At the DD-PBE0 on HSE06 geometries level, W(Hf) in HfZrO4 [#7] (polar orthorhombic phase, Hf and Zr in alternate (001) planes, charge -1, spin 3/2, about C1 symmetry, nucleus: W with 6 O at 2.06 to 2.21 Å, part of the defect and with the most spin) (remark: transition-metal guests' couplings missed their lab check; much of the isotropic part may be the PAW potential's error; the PAW potential made test molecules' isotropic parts too large; the orbital term is left out, and may be large; the isotropic part lacks core polarization) shows an isotropic hyperfine parameter a for ¹⁸³W of -158 MHz.